DFT results

crystal	space group	method	result
STa2	P63/mmc	r2SCAN, intrinsic part, bands filled at 300 K	intrinsic spin Hall conductivity calculated with r²SCAN -467 ħ/e S/cm; r²SCAN intrinsic SHC for a spin current polarized along its flow direction 45 ħ/e S/cm
AuGePd5	P4/mmm	r2SCAN, intrinsic part, bands filled at 300 K	intrinsic spin Hall conductivity calculated with r²SCAN 458 ħ/e S/cm; r²SCAN intrinsic SHC for a spin current polarized along its flow direction 2 ħ/e S/cm
C4CuGa7Ta16	R3m	r2SCAN, intrinsic part, bands filled at 300 K	intrinsic spin Hall conductivity calculated with r²SCAN -1067 ħ/e S/cm; r²SCAN intrinsic SHC for a spin current polarized along its flow direction 87 ħ/e S/cm
Ta3Mo3N4	P4mm	r2SCAN, intrinsic part, bands filled at 300 K	intrinsic spin Hall conductivity calculated with r²SCAN 47 ħ/e S/cm
CTa3Zn3	Fd-3m	r2SCAN, intrinsic part, bands filled at 300 K	intrinsic spin Hall conductivity calculated with r²SCAN -603 ħ/e S/cm; r²SCAN intrinsic SHC for a spin current polarized along its flow direction 0 ħ/e S/cm
OsSi	Pm-3m	r2SCAN, intrinsic part, bands filled at 300 K	intrinsic spin Hall conductivity calculated with r²SCAN -269 ħ/e S/cm; r²SCAN intrinsic SHC for a spin current polarized along its flow direction 0 ħ/e S/cm